Simulation summary

| compound | system | functional | remark | energy relative to the polar Pca21 phase [meV per formula unit] |
|---|---|---|---|---|
| m-phase ZrO2 (P21/c) containing lanthanum at 12.5% and tantalum at 12.5% of all cations | 0 GPa, Zr24La4Ta4O64 quasirandom supercell, single configuration | DFT-LDA | not checked against measurements; the polar phase is strongly distorted | 5.5 |
| antipolar orthorhombic Hf0.5Zr0.5O2 (Pbca) with 3.12% of the cations replaced by Al and 1.56% of the anions by F | 0 GPa, Zr16Hf15AlO63F quasirandom supercell, single configuration | DFT-LDA | not checked against measurements | -7.4 |
| monoclinic (P21/c) ZrO2 with Nb on 12.5% of the cation sites and compensating vacancies on 3.12% of the cation sites | stress-free, one quasi-random Zr27Nb4O64 cell | GGA-PBEsol | not checked against measurements | -60.0 |
| tin-doped HfO2, antipolar orthorhombic phase (Pbca), dopant concentration 12.5% of cation sites | 0 GPa, Hf28Sn4O64 quasirandom supercell, single configuration | GGA-PBEsol | not checked against measurements | -13.8 |